{"compound": "unmodified ZrO2(-111) in the monoclinic phase", "system": "ordered monolayer of the carboxylic acid C13H26O2 (R-COOH → RCOO* + H*, R = dodecyl, H* on a surface anion), grafting density 4.51 molecules/nm², 2 per simulation cell", "method": "rev-vdW-DF2", "remark": "this kind of calculation missed its lab check; such changes were mostly too negative", "work function shift relative to the uncoated surface, from the vacuum potential step in the absence of band bending [eV]": -1.31}
{"compound": "clean Si(001)-(2×1)", "system": "reaction Sb (second layer) + Si (top layer) → Sb (top layer) + Si (second layer) (direct exchange between the top two layers; the two bonded atoms swap places directly, with no adatom or vacancy to help), surface cell area 2.36 nm²", "method": "r²SCAN+rVV10", "remark": "not checked against measurements; a bare dimer is flat rather than buckled in some state; its electronic state is in doubt", "activation barrier [eV]": 0.83, "barrier for the reverse reaction [eV]": 2.06}
{"compound": "HCl-induced splitting of the Si–N bond in a water-solvated silicon nitride cluster (Si(NH2)2F-NHSiH3)", "system": "extra explicit H2O: 3, etchant: 1 mol/L, preassociated, mechanism: associative", "method": "PBE0-D3(BJ)/SMD//B3LYP-D4", "remark": "this method missed its lab check", "reactant-complex free energy at 25 °C, referenced to the free reactants [kJ/mol]": -21.9, "ΔG of TS1 for Si-O bond formation at 25 °C with respect to the separate reactants [kJ/mol]": 7.3, "free energy of intermediate 1 (adduct) at 25 °C with respect to the separated reactants [kJ/mol]": -29.0, "G(TS2) − G(separated reactants) for H transfer at 25 °C [kJ/mol]": -2.0, "G(INT2, adduct) − G(separated reactants) at 25 °C [kJ/mol]": -28.5, "relative Gibbs energy of the third transition state (hydrogen transfer, 25 °C, separated reactants = 0) [kJ/mol]": -27.2}
{"compound": "bare Mo(110) versus amorphous TiO2 with 4.1 OH per nm²", "system": "initial uptake of bis(ethylbenzene)molybdenum with no inhibitor, precursor at 10 Pa", "method": "transition-state theory on rev-vdW-DF2//r²SCAN+rVV10 (no better than guessing on published processes)", "remark": "this method missed its lab check on sticking probabilities; first steps on ideal surfaces, not a film's selectivity; one patch of a glass that a learned potential made; the limits are for a further step that takes 1 s or no time; this approach missed its lab check on selectivity; uptake on Mo(110) may be too high; uptake on TiO2 may be too low", "lower limit of log_10[R_uptake(Mo(110))/R_uptake(TiO2)] at 150 °C": 0.0, "lower limit of log_10[R_uptake(Mo(110))/R_uptake(TiO2)] at 250 °C": 5.7, "lower limit of log_10[R_uptake(Mo(110))/R_uptake(TiO2)] at 350 °C": 5.8, "upper estimate of log10 of the uptake rate on Mo(110) relative to TiO2 at 150 °C": 6.8, "upper estimate of log10 of the uptake rate on Mo(110) relative to TiO2 at 250 °C": 9.2, "upper estimate of log10 of the uptake rate on Mo(110) relative to TiO2 at 350 °C": 10.9}
{"compound": "clean Si(111)-2×2 with adatoms", "system": "gain peak (mostly the symmetric Si-H stretch of SiH3 bonded to Si) in the infrared difference spectrum (after less before, reacting groups only, field normal to the surface, 20 cm-1 line width) of the step Si2H6(g) → SiH3* + SiH3* (at an adatom and the nearest rest atom (bare Si and bare Si)), 1.5 nm² supercell", "method": "r²SCAN+rVV10", "remark": "the product may have lower forms", "harmonic frequency [cm⁻¹]": 2198}
{"compound": "the second transition state in the aqueous cleavage of the Si-Cl bond of SiCl(OH)2-Cl by HF2⁻", "system": "3 further explicit waters, etchant at 1 mol/L, associative path; at this point: Si-Cl breaks", "method": "ωB97M-V/SMD//B3LYP-D4", "Si-Cl WBO (bond to leaving group)": 0.31, "IAO charge on the central Si atom [e]": 1.76, "IAO charge on the leaving Cl [e]": -0.67}
{"compound": "wurtzite Ga0.75Sc0.25N with 4.17% Gd on the cation sublattice", "system": "σ = 0, single SQS configuration, Ga34Sc12Gd2N48", "method": "HSE06 hybrid DFT", "remark": "this method missed its lab check; 4f levels left out", "computed band-gap energy (counting any defect levels) [eV]": 3.56}
{"compound": "CuAu-ordered Ga0.5Al0.5As", "system": "W atom occupying an Al lattice site (W_Al), chemically ordered alloy", "method": "HSE06 hybrid DFT", "remark": "spin-orbit coupling matters here, and is left out; less sure for a partly filled d or f shell", "(+/0) donor level above the valence band [eV]": 1.09, "(+/0) donor level below the conduction band [eV]": 0.75, "(0/−) acceptor level above the valence band [eV]": 1.68, "(0/−) acceptor level below the conduction band [eV]": 0.16}